Formula; Space group; Theory; States at the Fermi level [per eV per atom]
La2SnTe; C2/c, #15; r²SCAN+rVV10; 0.17
TiNb6V; Cmmm, #65; r2SCAN; 1.15
Ti2FePdPt2Al2; P-4m2, #115; r2SCAN; 0.49
Mg2Ag2In; C2/c; r2SCAN; 0.25